Calculated properties

Tm4Ir7Ge6 (space group Im-3m), (111) surface / r²SCAN / surface energy γ: 1.79 J m⁻²
Hg8Cd3RuTe12 (100) (space group P1) / r²SCAN+rVV10 / surface energy γ: 0.35 J m⁻²
TaSi15B8P8 (space group C2), (22-3) surface / r²SCAN (remark: may be polar) / surface energy γ: 1.53 J m⁻²
Sr3Au8Sn3 (231) (space group Pnnm) / r²SCAN / surface energy γ: 0.70 J m⁻²
Ag16Al16Te7Se24S (021) (space group C2) / r²SCAN / surface energy γ: 0.43 J m⁻²
LiTi2Ir3 (10-12) (space group P-3m1) / r²SCAN / surface energy γ: 2.62 J m⁻²
BaPtSi3 (103) (space group I4mm) / r²SCAN / surface energy γ: 0.89 J m⁻²
PrCuSe2 (space group P21/c), (001) surface / r²SCAN / surface energy γ: 0.56 J m⁻²
Mg6Ni (001) (space group P-1), NSP calculation / r²SCAN / surface energy γ: 0.82 J m⁻²
Pu2Sn (space group P63/mmc), (10-12) surface / r²SCAN / surface energy γ: 1.02 J m⁻²
inverse perovskite Sc3InN (111) / r²SCAN / surface energy γ: 1.80 J m⁻²
Ca8Pt7TiF48 (01-12) (space group R-3) / r²SCAN / surface energy γ: 0.37 J m⁻²